DFT results

Crystal  Symmetry  Method  Remark  ΔE_f [eV/atom]
MoPd3Si5  P3m1  HSE  -  -0.1
Mn2FePtCo2  P4mm  WC  doubtful: it includes the strain energy of another functional's geometry  0.0
La5Ag4Si  P4/mmm  AM05  doubtful: it includes the strain energy of another functional's geometry  -0.2
CaRh3Sn2 intermetallic  P6/mmm, hexagonal  HSE  -  -0.7